Calculated properties

| Formula | Symmetry | Functional | Result |
|---|---|---|---|
| Sn2AuZr | P4/nmm | r2SCAN | mean atoms-in-molecules (AIM) basin volume for Zr 16.2 Å³; mean atoms-in-molecules (AIM) basin volume for Au 21.6 Å³; mean atoms-in-molecules (AIM) basin volume for Sn 24.1 Å³ |
| Zn4Zr9O3 | P6_3/mmc | r2SCAN | mean atoms-in-molecules (AIM) basin volume for Zr 17.9 Å³; mean atoms-in-molecules (AIM) basin volume for Zn 18.1 Å³; mean atoms-in-molecules (AIM) basin volume for O 10.4 Å³ |
| Al6Ru5Mg | Immm | r2SCAN | mean atoms-in-molecules (AIM) basin volume for Mg 5.2 Å³; mean atoms-in-molecules (AIM) basin volume for Ru 24.4 Å³; mean atoms-in-molecules (AIM) basin volume for Al 6.2 Å³ |
| C9H3BrOS2 | P-1 | r²SCAN+rVV10 | mean atoms-in-molecules (AIM) basin volume for C 10.3 Å³; mean atoms-in-molecules (AIM) basin volume for H 6.0 Å³; mean atoms-in-molecules (AIM) basin volume for O 18.5 Å³; mean atoms-in-molecules (AIM) basin volume for S 25.3 Å³; mean atoms-in-molecules (AIM) basin volume for Br 34.4 Å³ |
| AuCoZr3 | C2/m | r2SCAN | mean atoms-in-molecules (AIM) basin volume for Zr 17.0 Å³; mean atoms-in-molecules (AIM) basin volume for Co 19.8 Å³; mean atoms-in-molecules (AIM) basin volume for Au 28.3 Å³ |
| Fe9O10 | P-1 | r²SCAN+U | mean atoms-in-molecules (AIM) basin volume for Fe 8.8 Å³; mean atoms-in-molecules (AIM) basin volume for O 11.9 Å³ |
| Al2SrGe2 | Pnma | r2SCAN | mean atoms-in-molecules (AIM) basin volume for Sr 20.2 Å³; mean atoms-in-molecules (AIM) basin volume for Al 9.7 Å³; mean atoms-in-molecules (AIM) basin volume for Ge 37.4 Å³ |
| SnBaS2 | P2_1/c | r²SCAN+rVV10 | mean atoms-in-molecules (AIM) basin volume for Ba 26.8 Å³; mean atoms-in-molecules (AIM) basin volume for Sn 26.7 Å³; mean atoms-in-molecules (AIM) basin volume for S 30.9 Å³ |